Simulation summary

We ran WC on a Sr-for-Rb substitution (6-fold site) in RhRb₃H₆ (space group Fm3̄m, No. 225) (1 of 12 replaced) (remark: doubtful: it includes the strain energy of another functional's geometry) and found that its substitution energy E_sub is 0.72 eV.
We ran GGA-PBEsol on Al₂NP(110) surface (space group Pmc2₁, No. 26) (12.0 Å thick film) and found that its ionization potential (IP) is 5.34 eV.
We ran GGA-PBEsol on Ag₂Au₂La(100) surface (space group I4/mmm, No. 139) (8.0 Å thick film) and found that its workfunction is 3.66 eV.
We ran HSE06+D3(BJ) on MoTa₂S₅Se (space group Cm, No. 8) and found that its DOS near EF (about ±0.4 eV) is 0.437 states/eV per atom.